DFT results

- oxygen vacancy (V_O) close to the interface between amorphous Al$_{2}$O$_{3}$ and amorphous SiO$_{2}$, 5.2 Å into the amorphous Al2O3 from interface 1, at a site bonded to 4 Al: r2SCAN (remark: one site in one model; shallow levels aren't counted; a nearby site is lower; a lower state of another sort isn't counted; includes a wider rearrangement of the stack; a lower structure may be missing) stable charge state at the VBM of amorphous Al$_{2}$O$_{3}$ 2 e, q(E$_{F}$ = E$_{CBM}$), a-Al$_{2}$O$_{3}$ -2 e